Formula & Space group & System & Theory & Remark & Result \\
\hline
AuInSn2 & - & (110) film, about 7 Å thick (on the ordered crystal's own axes), with Ag for the outermost In & DFT-PBEsol & - & mean nearest-neighbor separation 2.882 Å; geometric thickness (center to center of the outermost atoms) 5.144 Å; distance from a substituted site to the nearest host atom in the film 2.883 Å \\
PtSn4 & Ccce & (001) surface, 9.8 Å film & DFT-PBE & - & mean nearest-neighbor separation 2.728 Å; extent of the slab's atomic coordinates along the surface normal 8.809 Å; shortest interatomic distance d$_{min}$ 2.686 Å \\
HfVS$_4$ & P2/m, #10 & 2D slab, 1-layer & PBE+D3(BJ) & - & mean nearest-neighbor separation 2.418 Å; geometric thickness (center to center of the outermost atoms) 2.978 Å; a 3.415 Å; lattice parameter b 5.929 Å \\
In$_2$AlAs$_3$ & P3m1, #156 & (11$\bar{2}$0) face, t$_{film}$ = 8.4 Å & DFT-PBEsol & - & mean nearest-neighbor separation 2.531 Å; extent of the slab's atomic coordinates along the surface normal 7.091 Å; shortest interatomic distance d$_{min}$ 2.437 Å \\
rutile VO$_2$ & P4$_2$/mnm, #136 & (100) face, t$_{film}$ = 6.9 Å & DFT-PBE & - & mean nearest-neighbor separation 1.842 Å; extent of the slab's atomic coordinates along the surface normal 6.541 Å; shortest interatomic distance d$_{min}$ 1.788 Å \\
ordered Ba$_{0.75}$Sr$_{0.25}$ & Fm$\bar{3}$m, #225 & (110) face, t$_{film}$ = 6.8 Å & DFT-PBEsol & - & mean nearest-neighbor separation 4.035 Å; extent of the slab's atomic coordinates along the surface normal 3.427 Å; shortest interatomic distance d$_{min}$ 4.006 Å \\
CeCuBi & F$\bar{4}$3m, #216 & (110) face, t$_{film}$ = 4.8 Å & DFT-PBE & doubtful & mean nearest-neighbor separation 2.872 Å; shortest interatomic distance d$_{min}$ 2.866 Å \\
Ti3CN2 & Immm & (001) surface, 18.0 Å film & DFT-PBEsol & - & mean nearest-neighbor separation 2.079 Å; extent of the slab's atomic coordinates along the surface normal 16.38 Å; shortest interatomic distance d$_{min}$ 2.004 Å \\
Mo$_3$Ge$_2$Si$_4$ & C2/m, #12 & (001) face, t$_{film}$ = 18.6 Å & DFT-PBE & - & mean nearest-neighbor separation 2.590 Å; extent of the slab's atomic coordinates along the surface normal 16.82 Å; shortest interatomic distance d$_{min}$ 2.509 Å \\
TiTaSi$_4$ & C2/m, #12 & (100) face, t$_{film}$ = 6.8 Å & DFT-r2SCAN & - & mean nearest-neighbor separation 2.557 Å; extent of the slab's atomic coordinates along the surface normal 5.225 Å; shortest interatomic distance d$_{min}$ 2.494 Å \\
FeS & P4/nmm, #129 & 2D slab, 3 layers thick & PBE+D3(BJ) & doubtful & mean nearest-neighbor separation 2.157 Å; geometric thickness (center to center of the outermost atoms) 12.24 Å; average spacing between adjacent layers 4.898 Å \\
Y$_2$Sc$_3$N$_5$ & Immm, #71 & (010) face, t$_{film}$ = 7.0 Å & DFT-PBEsol & - & mean nearest-neighbor separation 2.247 Å; extent of the slab's atomic coordinates along the surface normal 4.595 Å; shortest interatomic distance d$_{min}$ 2.206 Å \\
romarchite (SnO) & - & 2D slab, 5 layers thick & PBE+D3(BJ) & - & mean nearest-neighbor separation 2.236 Å; geometric thickness (center to center of the outermost atoms) 21.42 Å; average spacing between adjacent layers 4.770 Å \\
Fe$_2$PtNi & C2/m, #12 & (010) face, t$_{film}$ = 6.7 Å & DFT-PBE & - & mean nearest-neighbor separation 2.482 Å; extent of the slab's atomic coordinates along the surface normal 5.297 Å; shortest interatomic distance d$_{min}$ 2.434 Å \\
TaW$_2$N$_3$ & P$\bar{6}$2m, #189 & (10$\bar{1}$0) face, t$_{film}$ = 12.9 Å & DFT-PBEsol & - & mean nearest-neighbor separation 2.138 Å; extent of the slab's atomic coordinates along the surface normal 11.30 Å; shortest interatomic distance d$_{min}$ 2.035 Å \\
BaAu$_2$PbO$_4$ & C2/m, #12 & (010) face, t$_{film}$ = 3.8 Å & DFT-PBE & - & mean nearest-neighbor separation 2.086 Å; extent of the slab's atomic coordinates along the surface normal 2.312 Å; shortest interatomic distance d$_{min}$ 1.992 Å \\